Calculated properties

ordered InAs0.75Sb0.25 [Amm2], -3% biaxial strain in the (001) plane
functional: PBEsol+D3
energy difference ΔE with respect to the unstrained lattice: 12.17 meV per atom
average in-plane normal stress (+ tensile, − compressive): -2.261 GPa

Hf3Ta3C4Ge2 [P3m1]
functional: PET-OMat-S (machine-learned potential)
remark: doubtful: it includes the strain energy of another functional's geometry
formation energy per atom: -0.05 eV per atom

LaScCr2O6 [R3], at 5 GPa
functional: HSE06 hybrid DFT
theoretical band gap: 4.54 eV

ordered Hf0.25Ti0.75O2 [C222], -3% biaxial strain in the (001) plane, other dimensions held
functional: GFN1-xTB (tight binding)
remark: doubtful
conduction-band effective mass: 1.03 m0

RbLaSn2S6 (rubidium lanthanum tin sulfide) [P4/mmm]
functional: DFT (PBEsol)
electronic density of states near the Fermi level (within about 0.2 eV): 0.175 states/eV per atom

ReTaS3Te [P3m1]
functional: r2SCAN+rVV10
density: 8.227 g/cm³
nearest-neighbor distance averaged over all atoms: 2.482 Å
a-axis lattice constant: 3.326 Å
c-axis length: 12.45 Å
mean bond length between the Re site and its 6 nearest neighbours: 2.554 Å

NbVCN [R3m], -0.8% biaxial strain in the (0001) plane
functional: r2SCAN+rVV10
electronic density of states near the Fermi level (within about 0.2 eV): 0.411 states/eV per atom
average Fermi velocity: 4.700 10⁵ m/s

defect chalcopyrite Ga2CdTe4 [I-4]
functional: DFT (PBE)
theoretical smallest valence-to-conduction band gap at the same k-point: 1.031 eV

ordered Cd0.25Zn0.75O [Amm2], +4.5% biaxial strain in the (001) plane, other dimensions held
functional: DFT (PBE)
remark: without LO-TO splitting
highest-frequency Γ mode without LO–TO splitting: 458 cm-1

CdIn2SnSb4 (cadmium indium tin antimonide) [Cm]
functional: DFT (PBEsol)
mean atomic volume: 34.5 Å³ per atom

ReMo3S6Se2 [P3m1], +3% biaxial strain in the (0001) plane
functional: GFN1-xTB (tight binding)
remark: doubtful: it relaxed to a cell whose proportions differ from the given one's by over 8%
mean atomic volume: 19.1 Å³ per atom

HfMoN2 (hafnium molybdenum nitride) [P-3m1], -4.5% biaxial strain in the (0001) plane
functional: DFT (PBE)
out-of-plane strain normal to (0001): 2.210 %

InAlO3 (indium aluminum oxide) [R-3c]
functional: DFT (PBE)
a-axis lattice constant: 5.226 Å
c-axis length: 13.03 Å
density: 6.136 g/cm³
nearest-neighbor distance averaged over all atoms: 1.963 Å

ZrZn3 [Pm-3m], on the lattice of TiZn3
functional: DFT (PBEsol)
electronic density of states near the Fermi level (within about 0.2 eV): 0.595 states/eV per atom
average Fermi velocity: 4.478 10⁵ m/s
modulus of rigidity (Hill average): 71.67 GPa
Hill-averaged Young's modulus: 189.3 GPa
c11: 226.3 GPa
c12: 151.2 GPa

BeCd3S3Se [R3m]
functional: HSE06@PBE
theoretical band gap: 2.41 eV

HfZr2GeO8 [Pmm2]
functional: RPBE
theoretical smallest valence-to-conduction band gap at the same k-point: 1.016 eV